* baddeleyite (ZrO2), F_O–Y_Zr center, charge -1, spin 1/2, on the O site with 3 Zr at a mean 2.09 Å, about C1 symmetry, nucleus: Zr with 7 O at 2.06 to 2.25 Å, 3.4 Å from the atom with the most spin: hybrid DFT (HSE06) (remark: hardly checked against measurements for such a metal; much of the isotropic part may be the PAW potential's error; the isotropic part is numerically unsure by about 3 MHz; the orbital term is left out, and may be large; the isotropic part lacks core polarization) a_iso(⁹¹Zr) -6.06 MHz